Task: estimate the DFT-r2SCAN result for a pair made of Sr incorporated on the Hf sublattice and a H interstitial in monoclinic HfO$_{2}$ [P2$_{1}$/c, monoclinic] (total spin moment of 0 μB in the +1 charge state and 1 μB in the 0 charge state) (remark: one charge is never the lowest (negative U); from an extrapolated curve; such values missed their lab check).
Answer: Franck–Condon shift d$_{FC}$ in charge state +1, from the geometry of charge state 0 4.46 eV and Huang–Rhys S of the final charge state +1 after a vertical transition at the geometry of charge state 0 120